First-principles data

formula  space group  case  method  result  measured
cubic Sr2ZrPdO6  Fm-3m  -  PBEsol  formation energy -2.45 eV per atom  -
monoclinic Sr3V2O8 (strontium orthovanadate)  C2  -  HSE06  calculated smallest direct gap 5.458 eV  Sr3V2O8 (rhombohedral, R-3m): optical gap 3.85 eV (fundamental absorption boundary, optical absorption)
tetragonal SnSi4  I-4m2  +2% biaxial strain in the (001) plane  r2SCAN  volume 23.3 Å³ per atom  -
Cu2CrSe4  Ama2  -  HSE06  calculated band gap 0.00 eV  -